Calculated properties

[optB86b-vdW] indium monotelluride, nanosheet, two monolayers stacked with a 180° twist, tellurium over hollow sites: ionization energy = 5.12 eV